Calculated properties

| crystal | system | theory | remark | onset of the O K-edge absorption (where the cross-section reaches 0.25 Mb) [eV] | centroid of the O K-edge absorption (over 528 to 548 eV) [eV] | peak energy of the O K-edge absorption (1st of 3 peaks) [eV] | peak energy of the O K-edge absorption (2nd of 3 peaks) [eV] | peak energy of the O K-edge absorption (3rd of 3 peaks) [eV] |
|---|---|---|---|---|---|---|---|---|
| InGaZnO4 in a low-density amorphous state at 5.53 g/cm³ | O atom (neighbours In at 2.09 Å (which has 5 O), In at 2.14 Å (4 O), In at 2.21 Å (5 O), In at 2.21 Å (6 O)), no defects, quench #7, broadening = 1 eV, energy calibrated to expt. ZnO peak | r2SCAN with half a core hole | such values missed their lab check; a learned potential made the glass | 531.77 | 538.49 | 534.3 | 537.6 | 540.5 |